{"formula": "Bi2K3O12V3", "sg": "C2/c", "xc": "r²SCAN", "m_e* [m_0]": 3.70}
{"formula": "Cs2Na2Se4Th", "sg": "C2/m", "xc": "HSE", "calculated E_gap [eV]": 2.90}
{"formula": "Ni3Sc2Zn4", "sg": "Fmmm", "xc": "r²SCAN", "hyperbolic window width [eV]": 0.00, "mean interband ε″ (800–2500 nm)": 48}
{"formula": "HfCu6Al6", "sg": "Immm", "xc": "r²SCAN", "unscreened free-electron (Drude) plasma energy [eV]": 5.15, "smallest eigenvalue of the unscreened plasma frequency tensor [eV]": 4.74, "lowest plasmon energy [eV]": 17.19, "LSPR quality factor −ε′/ε″ (λ = 633 nm)": 0.09, "α_s (opaque sample) [%]": 38, "visible light transmittance of a 10 nm film [%]": 21}